La10Bi8O27 (P1), (010) surface by DFT-r2SCAN (remark: may be polar) => surface energy 0.32 J/m2